DFT results

3C-silicon carbide (F$\bar{4}$3m), (110) face, H-terminated 4.6 Å slab
functional: DFT (PBE)
distance between the film's outermost nuclei other than H: 3.072 Å
shortest distance between two atoms other than H: 1.879 Å

zinc blende SiGe (F$\bar{4}$3m), (110) face, H-terminated 15.7 Å slab
functional: DFT (PBEsol)
distance between the film's outermost nuclei other than H: 13.65 Å
shortest distance between two atoms other than H: 2.382 Å

open-framework Si (Si24) (Cmcm), (001) surface, 19.0 Å film, hydrogen-capped
functional: DFT (PBEsol)
distance between the film's outermost nuclei other than H: 16.58 Å
shortest distance between two atoms other than H: 2.333 Å